Computed values

Compound & Case & Functional & Remark & Result \\
\hline
Ta_3 supported on Si(100)(2×1)-H, two H per dimer (one on each dimer atom) & lowest form found, including any reaction with the surface & r²SCAN+rVV10 & it reacts with the surface, and a lower structure may well be missing & minimum intra-cluster Ta-Ta bond length 2.62 angstrom; d$_{min}$(H_surf) 1.79 angstrom; net atomic charge summed over the cluster, Bader method 3.50 e; μ$_{spin}$(cluster), Hirshfeld 0.5 Bohr magnetons; cluster–support adhesion energy, E$_{adh}$ (gas-phase cluster fixed in the adsorbed geometry as reference, positive for binding) 11.06 eV \\
Ta_4 cluster on the clean TaC(100) surface & lowest flat-lying form & r²SCAN+rVV10 & - & minimum intra-cluster Ta-Ta bond length 2.62 angstrom; d$_{min}$(C_surf) 2.03 angstrom; net atomic charge summed over the cluster, Bader method 1.28 e; μ$_{spin}$(cluster), Hirshfeld 0.0 Bohr magnetons; cluster–support adhesion energy, E$_{adh}$ (gas-phase cluster fixed in the adsorbed geometry as reference, positive for binding) 15.03 eV \\
3-atom Ta nanocluster on Ru(0001) with O occupying 25% of the hcp hollows in a (2×2) superstructure & lowest form found, including any reaction with the surface & r²SCAN+rVV10 & it reacts with the surface, and a lower structure may well be missing; the slab's magnetism may be an artefact & minimum intra-cluster Ta-Ta bond length 3.12 angstrom; d$_{min}$(O_surf) 1.82 angstrom; net atomic charge summed over the cluster, Bader method 5.67 e; μ$_{spin}$(cluster), Hirshfeld 0.0 Bohr magnetons; cluster–support adhesion energy, E$_{adh}$ (gas-phase cluster fixed in the adsorbed geometry as reference, positive for binding) 26.54 eV \\
Ta_4 cluster on graphene & lowest heaped or upright form & r²SCAN+rVV10 & - & minimum intra-cluster Ta-Ta bond length 2.57 angstrom; d$_{min}$(C_surf) 2.37 angstrom; net atomic charge summed over the cluster, Bader method 1.57 e; μ$_{spin}$(cluster), Hirshfeld 1.1 Bohr magnetons; cluster–support adhesion energy, E$_{adh}$ (gas-phase cluster fixed in the adsorbed geometry as reference, positive for binding) 3.08 eV \\